DFT results

CsRbCaCl4 (space group I4mm) (+2.4% biaxial strain in the (001) plane) was studied in DFT-r2SCAN (remark: without LO-TO splitting), where its ω_max(Γ) equals 250 cm⁻¹.
Within DFT-r2SCAN, MnSeF (space group P3m1, No. 156) (shear strain of +0.75% between the [112̄0] and [11̄00] directions) is found to have a density of states within about 0.2 eV of the Fermi energy of 0.325 states/eV per atom, a mean Fermi velocity ⟨vF⟩ of 3.196 10⁵ m/s, a spin polarization around the Fermi energy of 99.99 % and a maximum site-projected spin moment of 3.987 μB.
Hf₄TiTaSi₄ (space group P4/m, No. 83) was studied in SCAN+rVV10, where its cell volume per atom equals 17 Å³/atom.
PbSnGe₂ (space group Pmc2₁, No. 26) was studied in MACE-MPA-0 (machine-learned potential), where its heat of formation equals 0.1 eV per atom.
AlIr₂ZrY (space group I4̄m2, No. 119) (under uniaxial strain of +2.4% in the [001] direction) was studied in DFT-HSE06 (remark: doubtful), where its strain energy equals 4.996 meV/atom.
Within r2SCAN+D3(BJ), SnCdNa₂Se₂S₂ (space group C2, No. 5) (remark: doubtful: it includes the strain energy of another functional's geometry) is found to have a heat of formation of -0.9 eV per atom.
Ga₃PAsSb (space group P3m1, No. 156) was studied in DFT-r2SCAN, where its heat of formation equals -0.3 eV per atom.
CuAuBa₂P₂ (space group P6̄m2, No. 187) was studied in r2SCAN-L, where its density of states within about 0.2 eV of the Fermi energy equals 0.120 states/eV per atom.
Within DD-RSH-CAM, CsZnSbCl6 (space group P312) is found to have a theoretical direct gap Eg,dir of 5.773 eV.
Within DFT-PBEsol, Zr₄CO₃ (space group P2/m, No. 10) is found to have a theoretical VBM–CBM gap of 0.0 eV.
Within DFT-r2SCAN, InCu₂Sr₂ (space group Immm, No. 71) is found to have an electron-phonon coupling constant λ of 0.330 and an electron mean free path λ (300 K) of 7.542 nm.
Ca₂TeI₂ (space group R3̄m, No. 166) was studied in rVV10, where its me* equals 0.65 m_e.
NbTiC₂ (space group R3m, No. 160) (same cell size and shape as TiCrC₂) was studied in SevenNet-0 (machine-learned potential), where its lowest optical-branch frequency at the BZ center (negative for an imaginary mode) equals 195.7 cm⁻¹.
Within DFT-HSE06, ordered Zr₂.₅Ti₀.₅Si₂ (space group P4/m, No. 83) is found to have a density of states within about 0.2 eV of the Fermi energy of 0.619 states/eV per atom.
BaCa3S4 (space group Cmmm) (+1.5% shear strain between [001] and [100]) was studied in DFT-PBEsol, where its lowest optical-branch frequency at the BZ center (negative for an imaginary mode) equals 87.84 cm⁻¹, its average ε∞ equals 5.225 and its mean long-wavelength refractive index equals 2.286.
Within DFT-HSE06, AlGa₂NP₂ (space group I4̄m2, No. 119) (under biaxial strain of -3.6% in the (001) plane, other dimensions fixed) is found to have a theoretical VBM–CBM gap of 1.4 eV.